Calculations on S at the P position (next to 4 In) in In2GaP3 [I-4m2] (1 in 15) with PBEsol+D3(BJ) (remark: doubtful: it includes the strain energy of another functional's geometry) yield a ΔE_sub of -0.03 eV.
With GGA-PBE, we obtain for Te at the P position in ordered GaSb0.5P0.5 [P-4m2] (1 in 8) (remark: doubtful: it includes the strain energy of another functional's geometry) a ΔE_sub of 0.37 eV.
With PBE+D3(BJ), we obtain for Nb at the Mo position in molybdenite (MoS2) [P63/mmc] (under +1.5% of biaxial strain in the (0001) plane, 1 in 8) a ΔE_sub of -0.64 eV.
With r2SCAN+rVV10, we obtain for Pb at the Hg position in Mg2Hg [Pnma] (1 in 8) (remark: doubtful: it includes the strain energy of another functional's geometry) a ΔE_sub of 0.71 eV.
With r2SCAN+SOC, we obtain for As at the Si position (next to 4 Co) in Co2NiSi6 [P-3m1] (1 in 24) (remark: doubtful: it includes the strain energy of another functional's geometry) a ΔE_sub of 1.00 eV.
With SevenNet-0 (machine-learned potential), we obtain for As substituting for O in Si2N2O [Cmc21] (1 in 6) a ΔE_sub of 7.19 eV.
With GGA-PBEsol, we obtain for Y at the Gd position in CaCu5-type GdCo5 (1 in 6) (remark: not the ground state) a ΔE_sub of -0.20 eV.
Calculations on Hg at the Al position (site 1 of 4) in Nb3Al5 [Pmmm] (1 in 20) with GGA-PBEsol yield a ΔE_sub of 0.79 eV.
With GGA-PBEsol, we obtain for Mg substituting for Fe in Fe2TeSO8F2 [C2] (1 in 4) a ΔE_sub of -2.88 eV.
Calculations on Al at the Mg position (site 2 of 2) in ordered Cd0.25Mg0.75O [P-4m2] (1 in 12) with GGA-PBEsol yield a ΔE_sub of -0.76 eV.
Calculations on vanadium at the Mo position (site 1 of 2) in MoN [P63/mmc] (1 in 16) with PET-OMAD-S (machine-learned potential) yield a ΔE_sub of -1.87 eV.
With GGA-PBE, we obtain for Bi at the S position in AgInSSe [R3m] (1 in 7) (remark: doubtful: it includes the strain energy of another functional's geometry) a ΔE_sub of 1.74 eV.
With PET-OMat-S (machine-learned potential), we obtain for Bi at the Nb position (next to 2 C and 4 N) in Hf2Nb2CN3 [Pm] (1 in 8) a ΔE_sub of 6.00 eV.
With vdW-DF-cx, we obtain for W substituting for Zr in ZrTe5 [Cmcm] (1 in 6) (remark: doubtful: it includes the strain energy of another functional's geometry) a ΔE_sub of 4.15 eV.
With GGA-PBE, we obtain for Sn at the In position (12-fold site) in ordered In0.6Ga0.4 [I4/mmm] (1 in 15) (remark: doubtful) a ΔE_sub of 0.17 eV.
With GGA-PBEsol, we obtain for Hf at the Ti position in Ti4NbRu5 [P4/m] (1 in 12) a ΔE_sub of 0.22 eV.